Crystal  Symmetry  Method  Remark  Result
NiGaO3  R3m, No. 160  r²SCAN+U  -  largest atomic magnetic moment 1.30 μB; saturation magnetization 0.23 T; absolute spin polarisation at the Fermi level 100 %; energy of the lowest non-ferromagnetic order relative to the ferromagnetic state 9 meV per magnetic atom
Mg2MnRuN4  P-1, No. 2  r2SCAN meta-GGA  -  largest atomic magnetic moment 2.58 μB; energy of the lowest non-ferromagnetic order relative to the ferromagnetic state -13.2 meV per magnetic atom
MnFeF5  P-1, No. 2  r²SCAN+U  -  largest atomic magnetic moment 4.15 μB; saturation magnetization 0.00 T; energy of the lowest non-ferromagnetic order relative to the ferromagnetic state -86 meV per magnetic atom
GdSc3O6  Pc, No. 7  r2SCAN meta-GGA  the magnetic order is undecided  largest atomic magnetic moment 6.85 μB; energy of the lowest non-ferromagnetic order relative to the ferromagnetic state -2 meV per magnetic atom
CrGa4Ge  C2/m, No. 12  r2SCAN meta-GGA  -  largest atomic magnetic moment 2.30 μB; saturation magnetization 0.00 T; absolute spin polarisation at the Fermi level 0.00 %; energy of the lowest non-ferromagnetic order relative to the ferromagnetic state -12 meV per magnetic atom
Sr2CoO3Br  P2_1/m, No. 11  r²SCAN+U+rVV10  -  largest atomic magnetic moment 2.77 μB; saturation magnetization 0.00 T; energy of the lowest non-ferromagnetic order relative to the ferromagnetic state -210 meV per magnetic atom
Co6PtCu  Fm-3m, No. 225  r2SCAN meta-GGA  -  largest atomic magnetic moment 2.03 μB; saturation magnetization 1.47 T; absolute spin polarisation at the Fermi level 58 %; energy of the lowest non-ferromagnetic order relative to the ferromagnetic state 158.8 meV per magnetic atom
KSrGd2Y3O5Cl6  Cm, No. 8  HSE06 hybrid DFT  -  largest atomic magnetic moment 6.88 μB; saturation magnetization 0.00 T; energy of the lowest non-ferromagnetic order relative to the ferromagnetic state -21 meV per magnetic atom